Task: estimate the Boltzmann equation in the hybrid HSE06 result for Ag2GaAlSe2S2 (C2) (temperature: 300).
Answer: HSE06-BTE ⟨κl⟩ at 300 K 0.997 W/(m·K), LTC in the most thermally resistive direction at 300 K from the phonon Boltzmann equation at the HSE06 level 0.91 W/(m·K), κL anisotropy (max/min) at 300 K from the HSE06 phonon BTE 1.25, mean relative phonon linewidth at 300 K (BTE, HSE06) 4.10 % and relative coherence contribution to the lattice thermal conductivity at 300 K (BTE, HSE06) 11.02 %

Q: What does Boltzmann equation in the hybrid HSE06 give for NaP4N7 (C2/c) (temperature: 300)?
A: The HSE06-BTE ⟨κl⟩ at 300 K is 18.72 W/(m·K), the LTC in the most thermally resistive direction at 300 K from the phonon Boltzmann equation at the HSE06 level is 10.89 W/(m·K), the κL anisotropy (max/min) at 300 K from the HSE06 phonon BTE is 2.64, the mean relative phonon linewidth at 300 K (BTE, HSE06) is 0.89 % and the relative coherence contribution to the lattice thermal conductivity at 300 K (BTE, HSE06) is 2.90 %.